Simulation summary

| Compound | System | Method | Remark | Stable charge state across the a-In$_2$O$_3$ band gap [e] |
|---|---|---|---|---|
| defect complex of an oxygen vacancy and an added hydrogen atom near the a-HfO$_2$/a-In$_2$O$_3$ heterointerface | 5.4 Å deep in a-HfO$_2$, measured from interface 1 | TASK | one site in one model; shallow levels aren't counted; the passivant doesn't stay bonded at the defect; includes a wider rearrangement of the stack | 3 |